First-principles data

DFT-r2SCAN gives H7 Mg2 Tc1 (C2/c) an E_f of -0.28 eV atom⁻¹.

DFT-r2SCAN predicts that C1 In1 Lu3 (Pm-3m) has a V/N of 21.5 Å3/atom.

DFT-r2SCAN gives CaRuB2 (Pnma) a mass per unit volume of 5.45 g/cc, a signed distance to the hull of all other phases (positive above) of 93 meV/atom, an E_coh of 5.53 eV atom⁻¹ and a Fermi-level density of states of 0.18 per eV per atom.

DFT-r2SCAN gives TaVN2 (P-6m2) a mass per unit volume of 11.10 g/cc, an E_coh of 6.84 eV atom⁻¹ and a Fermi-level density of states of 0.05 per eV per atom.

DFT-r2SCAN gives Ca2 Ru1 Si2 (C2/m) a mass per unit volume of 3.80 g/cc, an E_coh of 4.58 eV atom⁻¹ and a Fermi-level density of states of 0.46 per eV per atom.

r2SCAN+rVV10 gives In3 Te4 (R-3m) an E_f of -0.40 eV atom⁻¹.

DFT-PBE gives Cr2 Te4 Ti1 (C2/m) a mass per unit volume of 6.29 g/cc, a signed distance to the hull of all other phases (positive above) of 42 meV/atom, an E_coh of 3.66 eV atom⁻¹ and a Fermi-level density of states of 0.44 per eV per atom.

DFT-r2SCAN gives ordered HfGe0.5Si0.5Se (P4/nmm) a net magnetic moment μ of 0.00 μB per atom.

In the lab, TiCl3 (phase not stated) shows a density of 2.66 g/cm³ (298 K, printed as relative density). rev-vdW-DF2 predicts that TiCl3 (titanium(III) chloride) (Pm-3m) has a mass per unit volume of 2.34 g/cc, a signed distance to the hull of all other phases (positive above) of 189 meV/atom and a Fermi-level density of states of 0.54 per eV per atom.

r2SCAN+U gives Cr1 K1 O4 P1 (Pmn21) (remark: the magnetic order is undecided) a net magnetic moment μ of 0.57 μB per atom.

DFT-PBE gives Sc2Mg5TiNi2 (P4/mmm) an E_f of -0.18 eV atom⁻¹.

DFT-HSE06 gives F6 Pd1 Ti1 (R-3) a maximum local magnetic moment of 1.51 μ_B, a saturation magnetic polarisation J_s of 0.00 T and an E(lowest non-FM order) − E(FM) of -7 meV per magnetic atom.

r2SCAN+U gives Al3 Fe1 O6 (R3) (remark: the magnetic order is undecided) a net magnetic moment μ of 0.50 μB per atom.

DFT-r2SCAN predicts that La2UO6 (Immm) has a theoretical E_g of 2.03 eV.

DFT-r2SCAN predicts that Os1 Re2 Ti1 (Cmcm) has a V/N of 15.0 Å3/atom.

r2SCAN+rVV10 gives AgF4 (Fdd2) a net magnetic moment μ of 0.00 μB per atom.